crystal, symmetry, system, theory, remark, phonon frequency at 50% thermal conductivity accumulation [THz], phonon mean free path (MFP) at which cumulative κ reaches 50% of the total [nm]
diamond-cubic Ge, Fd-3m, "interstitial Co, charge +1, 2 unpaired electrons, no free-carrier scattering, 1e20 defects/cm³, 300 K, relaxation-time approximation", PBEsol (partly with r2SCAN force constants) + T-matrix and Boltzmann transport, the same calculation in r2SCAN missed its lab check on dopants that give free carriers; leaves out scattering by the defect's spin or reorientation; the host's gap nearly or wholly closes in this functional; sensitive to a small gap between the defect's levels, 0.94, 780
rhombohedral ZnInGaO4 (indium gallium zinc oxide), "R3m, #160", "substitutional Ir impurity at the In site (IrIn), RTA, T = 300 K, defect concentration 1×10²⁰ cm⁻³, charge state 0, ordered model", HSE06 (partly with r2SCAN force constants) + T-matrix and Boltzmann transport, "the same calculation in r2SCAN missed its lab check; the real, disordered material conducts heat much less well", 1.8, 150
zincblende indium(III) phosphide, -, "substitutional Ni impurity at the In site (NiIn), within the relaxation time approximation at 300 K, 1 × 10^20 defects per cm^3, each with charge -1 and 2 unpaired electrons, no scattering by free carriers", r2SCAN + T-matrix and Boltzmann transport, this method missed its lab check on dopants that give free carriers; the defect's scattering is probably a little low; leaves out scattering by the defect's spin or reorientation, 0.99, 210
rutile GeO2, P42/mnm, "interstitial Al, charge +3, no free-carrier scattering, 1e20 defects/cm³, 300 K, relaxation-time approximation", r2SCAN + T-matrix and Boltzmann transport, this method missed its lab check on dopants that give free carriers; the defect's scattering is probably a little low, 3.3, 53
monoclinic zirconium oxide, "P21/c, #14", "substitutional Si impurity at the Zr site (SiZr), RTA at T = 300 K, 1×10²⁰ cm⁻³ neutral defects, Si displaced from the lattice site after relaxation", HSE06 (partly with r2SCAN force constants) + T-matrix and Boltzmann transport, the same calculation in r2SCAN missed its lab check; the host's anharmonic force constants fit less well than usual, 2.6, 23
β-gallia, -, "As interstitial (As_i), BTE-RTA, T = 300 K, q = +5, n_def = 1e20 cm⁻³, carrier-phonon scattering not included", PBEsol (partly with r2SCAN force constants) + T-matrix and Boltzmann transport, the same calculation in r2SCAN missed its lab check on dopants that give free carriers; the defect's scattering is probably a little low, 1.5, 100
ZnTe, F-43m, "Ga on Zn's site, charge +1, no free-carrier scattering, 1e20 defects/cm³, 300 K, relaxation-time approximation", HSE06 (partly with r2SCAN force constants) + T-matrix and Boltzmann transport, the same calculation in r2SCAN missed its lab check on dopants that give free carriers; the defect's scattering is probably a little low, 0.96, 420
bixbyite indium sesquioxide, -, "substitutional Y impurity at the In site (YIn), In(C2) site, q = +2, without phonon-carrier scattering, n_def = 1e20 cm⁻³, T = 300 K, RTA", r2SCAN + T-matrix and Boltzmann transport, this method missed its lab check on dopants that give free carriers; the defect's scattering is probably a little low, 1.3, 120